First-principles data

Task: estimate the r²SCAN result for InSiS3 [P-31m].
Answer: density 3.45 g/cc, energy above the lowest-energy combination of other phases 14 meV/atom and energy of cohesion 3.91 eV/atom